Calculated properties

Q: What does r2SCAN ΔSCF on r2SCAN+rVV10 geometries give for a C atom (in a molecule with no bond to the surface; bonded to 2 H, C and Si) of intact adsorbed Si(nPr)(OMe)3 on a-SiO2 (4.1 Si-CH3/nm²) (coverage 0.69 per nm²) (remark: not checked against measurements; one small patch, and a learned potential made the glass)?
A: The core-level C 1s binding-energy shift (relative to C bonded to 2 H, C and Si in gaseous Si(nPr)(OMe)3) is -0.74 eV, the initial-state part of the C 1s shift (relative to C bonded to 2 H, C and Si in gaseous Si(nPr)(OMe)3) is -0.14 eV and the final-state (screening) part of the C 1s shift (relative to C bonded to 2 H, C and Si in gaseous Si(nPr)(OMe)3) is -0.60 eV.

Q: What does r2SCAN on r2SCAN+rVV10 geometries give for one H2O molecule in a-TiO2 (at one cell's lowest site, centred 2.32 Å from the nearest atom of the undisturbed glass, closest contact H to O 1.95 Å) (remark: not checked against measurements; a learned potential made the glass; for the intact gas, which may also react with the glass)?
A: The solution energy (from the free gas, negative if bound) is -0.75 eV.

Task: estimate the ωB97M-V//ωB97X-D3(BJ) result for e + Ru(OH)2 → OH + Ru(OH)+ + 2e (dissociative ionization, gas phase) (remark: not checked against measurements).
Answer: thermochemical threshold energy at 0 K 11.56 eV

Task: estimate the scalar-relativistic CCSD(T) result for the S–Tl pair (neutral atoms, isolated) (lowest electronic state found, relative to the separate atoms) (remark: not checked against measurements; lacks spin-orbit coupling, which matters here).
Answer: interaction energy (1 Å apart) 147.7 eV, interaction energy (1.1 Å apart) 94.97 eV, interaction energy (1.2 Å apart) 61.82 eV, interaction energy (1.3 Å apart) 40.17 eV, interaction energy (1.4 Å apart) 25.64 eV and interaction energy (1.5 Å apart) 15.78 eV

Q: What does r2SCAN+rVV10 give for the reaction H2 → H* + H* on bare CoSi2(111) slab with a Si-Co-Si top trilayer (1.10 nm² cell)?
A: The length of the new H-Si bond in the product (shorter of two) is 1.68 Å and the length of the new H-Si bond in the product (longer of two) is 1.68 Å.

Task: estimate the r2SCAN with HSE06 band edges + a polaron self-interaction correction result for In on the Li site (In_Li) in ferroelectric lithium metatantalate (remark: a charge may not be stable; such peaks were too low in GaN).
Answer: emission peak if radiative (hole capture at charge +1) 4.33 eV

Q: What does LAK + Boltzmann transport with a constant relaxation time give for LuCoGe2 [#63] (r2SCAN structure, axes a < c < b) (remark: the same calculation in r2SCAN missed its lab check on Hall coefficients for a constant mean free path; so anisotropic that a polycrystal's value can lie far from the mean)?
A: The ordinary weak-field Hall coefficient at 295 K (negative if electron-like) (field along a) is 2.88 ×10⁻¹⁰ m³/C, the ordinary weak-field Hall coefficient at 295 K (negative if electron-like) (field along b) is 0.537 ×10⁻¹⁰ m³/C, the ordinary weak-field Hall coefficient at 295 K (negative if electron-like) (field along c) is 1.12 ×10⁻¹⁰ m³/C and the ordinary weak-field Hall coefficient at 295 K (negative if electron-like) (averaged over directions) is 1.51 ×10⁻¹⁰ m³/C.

Q: What does rev-vdW-DF2 give for IrCl3(ad) + H(ad) → IrCl2(ad) + HCl(ad) on IrSi(011) (Si termination, b < a < c) (remark: this method missed its lab check; a bond is so stretched that an adsorbate may be little more than its pieces; a lower path, on which other bonds change too, may exist)?
A: The activation barrier from the separately adsorbed reactants is 1.06 eV.